First-principles data

| formula | space group | theory | G [GPa] | Young's modulus E [GPa] |
|---|---|---|---|---|
| Y2Pd5Au5 | C2/m | r2SCAN meta-GGA | 40 | 110 |